Y₂Ru₁₂Si₇ in P6̄ by r2SCAN -> colour CIELAB (L*) 80, colour CIELAB (a*) -1, colour CIELAB (b*) 2, colour CIELAB (C*) 3
Tl₂CdBr₂F₂ in I4/mmm by r²SCAN+rVV10 shifted to the HSE06 gap -> refractive index at long wavelengths 2.07, electronic permittivity 4.28, refractive index at 589 nm 2.14, birefringence at long wavelengths 0.010, birefringence at 589 nm 0.016, Abbe number 20
SrNiAs₂ in Cmcm by r2SCAN -> interband ε2 (0.5 eV) 59, interband ε2 (0.75 eV) 35, interband ε2 (1 eV) 23, interband ε2 (1.25 eV) 17, interband ε2 (1.5 eV) 16, interband ε2 (2 eV) 12
C₁₉H₂₀Ru in P1̄ by r²SCAN+rVV10 shifted to the HSE06 gap -> refractive index at 589 nm (at 17° from c) 1.92, refractive index at 589 nm (at 24° from a) 1.94, refractive index at 589 nm (at 38° from b) 2.12
SrGa₆ in P4/mmm by r2SCAN -> colour CIELAB (L*) 84, colour CIELAB (a*) 1, colour CIELAB (b*) 3, colour CIELAB (C*) 3
Sr₂LaPt₉ in R3̄m by r2SCAN -> mean Bader charge (Sr) 1.38 e, mean Bader charge (La) 1.77 e, mean Bader charge (Pt) -0.50 e
CrTiSbO₆ in P4₂nm by r²SCAN+U -> mean Bader basin volume (Cr) 7.7 Å³, mean Bader basin volume (Ti) 6.8 Å³, mean Bader basin volume (Sb) 8.8 Å³, mean Bader basin volume (O) 12.2 Å³
La2MgRh4As3 in P-4m2 by r2SCAN -> electrons per atom (filled shells, As 4s) 1.5, band centre from the Fermi level (filled shells, As 4s) -11.97 eV, electrons per atom (filled shells, As 4p) 3.6, band centre from the Fermi level (filled shells, As 4p) -4.28 eV
ThPdPH in P6̄m2 by r2SCAN -> formation energy -1.08 eV per atom
skutterudite CeOs₄As₁₂ by r2SCAN -> volume 18.4 Å³ per atom
MgRuP in Pnma by r2SCAN -> interband ε2 (3 eV) 15, interband ε2 (5 eV) 8.8
ScCoNiAl in F4̄3m by r2SCAN -> electrons per atom (filled shells, Al 3p) 2.7, band centre from the Fermi level (filled shells, Al 3p) -3.03 eV
Ac₂CoSnO₆ in C2/m by r²SCAN+U shifted to the HSE06 gap -> refractive index at long wavelengths 2.06, electronic permittivity 4.23, refractive index at 589 nm 2.09, birefringence at long wavelengths 0.031, birefringence at 589 nm 0.033, Abbe number 39
Hf₄Ru₅Ga in P4/mmm by r2SCAN -> states at Fermi level with spin-orbit coupling 0.19 per eV per atom
3R-TaSe₂ by HSE06 -> computed least direct gap 0.56 eV
BaP3 in P21/c by r²SCAN+rVV10 -> field gradient Vzz (Ba) -5.44 ×10²¹ V/m², field gradient's asymmetry (Ba) 0.35, quadrupole coupling size (Ba) 31.0 MHz, highest NQR line (Ba) 15.8 MHz